DFT results

r2SCAN+rVV10 run on HexSH adsorbed on Si(100)-(2×1), with one OH and one H on each dimer, and every OH on the same side of the row, coverage 0.85 per nm², intact finished: adsorption-induced deformation energy of the surface = 0.07 eV, E_def(adsorbate) = 0.03 eV, interaction energy of adsorbate and substrate frozen in their adsorbed geometries = -0.82 eV, change in nonlocal dispersion energy on adsorption = -0.37 eV
r2SCAN+rVV10 run on clean (110) surface of tungsten, reaction [C5H7O2]* + HfCp2Me2 → Me* + [C5H7O2]Hf(C5H5)2Me* (HfCp2Me2 = bis(cyclopentadienyl)dimethylhafnium) at a full inhibitor layer of acetylacetone (enol) (bound by Hacac → C5H7O2* + ½ H2; 2.7 per nm²), 1.48 nm² cell (remark: not checked against measurements; an unconfirmed saddle) finished: energy of the transition state with respect to the separated reactants = 1.77 eV, energy barrier with respect to the adsorbed state = 2.45 eV
r2SCAN+rVV10 run on Ni-doped tetragonal (P42/nmc) HfO2 with Ni on 3.12% of cation sites and compensating vacancies on 1.56% of O sites, stress-free, one quasi-random Hf31NiO63 cell (remark: not checked against measurements; the tetragonal cell is distorted, and is tetragonal only on average) finished: shortest cell edge in the pseudocubic setting = 5.057 Å, median of the three pseudocubic lattice parameters = 5.058 Å, longest pseudocubic lattice constant = 5.158 Å
r2SCAN + defect scattering theory run on niobium in #229, As_Nb finished: residual resistivity per atomic percent in the dilute limit = 5.25 μΩ cm per at.%